DFT results

When SrRu2Si in #63 is calculated with DFT-r2SCAN, the formation energy is -0.30 eV/atom.
When Mg5CrAs4 in #11 is calculated with r2SCAN+rVV10, the formation energy is -0.53 eV/atom.
When CsFeSe2 in #12 is calculated with r2SCAN+rVV10, the formation energy is -0.98 eV/atom.
We ran r2SCAN+U on VSbO3 in #62 and found that its formation energy is -1.84 eV/atom.
We ran DFT-r2SCAN on La12Co6Sn in #204 and found that its formation energy is -0.11 eV/atom.
When BaAlRhO4 in #59 is calculated with DFT-r2SCAN, the formation energy is -2.38 eV/atom.
We ran DFT-r2SCAN on Sc6Si in #164 and found that its formation energy is -0.09 eV/atom.
When MnCu2 in #139 is calculated with OFR2, the formation energy is 0.06 eV/atom.
We ran r2SCAN+rVV10 on YSn2S3Cl in #8 and found that its formation energy is -1.32 eV/atom.
When Ru2WO7 in #7 is calculated with r2SCAN+rVV10, the formation energy is -1.63 eV/atom.
We ran DFT-HSE06 on K3CoFe3O8 in #1 and found that its formation energy is -1.50 eV/atom.
We ran r2SCAN+rVV10 on NH4Mo2F13 in #5 and found that its formation energy is -2.18 eV/atom.
We ran DFT-r2SCAN on Pt8CrO4(SO4)7 in P-4 and found that its formation energy is -1.02 eV/atom.
When LiMg2Si4N7 in #4 is calculated with DFT-HSE06, the formation energy is -1.20 eV/atom.
When Li2TaMoCo4 in #123 is calculated with DFT-PBEsol, the formation energy is 0.04 eV/atom.
We ran r2SCAN+rVV10 on YRhOsS5 in C2/m and found that its formation energy is -1.07 eV/atom.
When MnScO3 in Cc is calculated with r2SCAN+U, the formation energy is -2.93 eV/atom.
When SrPbLa2Ni2Ru2O12 in #2 is calculated with DFT-r2SCAN, the formation energy is -2.09 eV/atom.
We ran DFT-PBEsol on Cr3Co2SiC in Fd-3m and found that its formation energy is -0.30 eV/atom.
We ran DFT-r2SCAN on MgHf3Mo in #221 and found that its formation energy is 0.17 eV/atom.
When IrSbTe4 in #2 is calculated with r2SCAN+rVV10, the formation energy is -0.16 eV/atom.
When TiCrB2 in #26 is calculated with DFT-r2SCAN, the formation energy is -0.71 eV/atom.
When BaCa2O3 in #12 is calculated with DFT-r2SCAN, the formation energy is -3.02 eV/atom.
We ran r2SCAN+rVV10 on Bi2O2(SO3) in #62 and found that its formation energy is -1.38 eV/atom.